First-principles data

When AlBiSe₂ in R-3m is calculated with r²SCAN+rVV10, the position of the reflectivity dip is 670 nm and the reflectance at the dip is 26 %.
When γ-NaAsSe₂ in Pc is calculated with r²SCAN+rVV10, the valence-band separation E_v1 − E_v2 is 0.04 eV.
We ran r²SCAN+U on Li₃FeVP₄O₁₄ in P1 and found that its P–O nearest-neighbor distance is 1.50 angstrom, its Li–O nearest-neighbor distance is 1.89 angstrom, its V–O nearest-neighbor distance is 1.97 angstrom and its Fe–O nearest-neighbor distance is 1.99 angstrom.
When Ga₃RuY₂ in R-3m is calculated with r2SCAN meta-GGA, the average imaginary part of the interband relative permittivity (800–2500 nm) is 33.
When Cd₂BaLi₂Ge₂ in R-3m is calculated with r2SCAN meta-GGA, the real part ε_1 of the complex permittivity for 633 nm light is 4.5 and the optical dielectric constant (imaginary part, 633 nm) is 16.
We ran HSE06 hybrid DFT on CsSBr₂ in C2 and found that its computed band gap E_g is 2.91 eV.
We ran r2SCAN meta-GGA on La2Mg4FeRh in Amm2 and found that its d ln μ/d ln V of the magnetic moment μ is 0.85 and its hydrostatic bulk modulus is 49.1 GPa.
We ran HSE06 hybrid DFT on VOF₂ in Cc and found that its magnitude of the largest V magnetic moment within atomic spheres is 0.74 Bohr magnetons and its magnitude of the largest O magnetic moment within atomic spheres is 0.12 Bohr magnetons.